First-principles data

With DD-r2SCAN, we obtain for a vacancy on the gallium sublattice in β-Ga2O3 (on the Ga site with 4 O neighbours at a mean 1.84 Å, net spin 2 μB at charge +1 and 1 μB at charge 0) (remark: the same atoms are lower as another defect; one charge is never the lowest (negative U)) a mass-weighted displacement ΔQ between the charge states (+1/0) of 3.29 amu^½ Å and a largest displacement of an atom between the charge states (+1/0) of 0.31 Å. With harmonic transition-state theory on RPBE//rev-vdW-DF2, we obtain for Ru(CH3)Cl(CO)3* dissociation to RuCl(CO)3* + CH3* on RuAl(100)-Al (remark: no saddle, as the path falls straight to the products) a log10 of the forward rate constant in s⁻¹ (200 °C) of 10.0, a log10 of the forward rate constant in s⁻¹ (300 °C) of 10.6, a log10 of the forward rate constant in s⁻¹ (400 °C) of 10.9 and a log10 of the backward rate constant in s⁻¹ (300 °C, per site at unit coverages) of 2.9. With r2SCAN-D4//ωB97X-D3(BJ), we obtain for the gas-phase dissociative ionization e⁻ + Se(OMe) → Se + OCH3⁺ (rearranged) + 2 e⁻ (remark: not checked against measurements) a thermochemical threshold energy at 0 K of 9.77 eV. With scalar-relativistic ωB97M-V, we obtain for the isolated neutral He–Kr diatomic system (lowest electronic state found, relative to the separate atoms) (remark: the same calculation in r2SCAN missed its lab check on noble gases' repulsion below 80 eV) an interaction energy (0.07 Å apart) of 8678.3 eV, an interaction energy (0.1 Å apart) of 5087.8 eV, an interaction energy (0.125 Å apart) of 3542.8 eV, an interaction energy (0.15 Å apart) of 2573.7 eV, an interaction energy (0.2 Å apart) of 1477.4 eV and an interaction energy (0.25 Å apart) of 928.2 eV.